First-principles data

Crystal & Symmetry & Method & Remark & Result \\
\hline
NdAlO$_3$ & R$\bar{3}$c, No. 167 & DFT-HSE06 & 4f levels left out & computed min. direct gap 5.80 eV; computed band gap with SOC 5.72 eV \\
pyrochlore-type In$_2$Si$_2$O$_7$ & - & DFT-HSE06 & - & computed min. direct gap 4.22 eV \\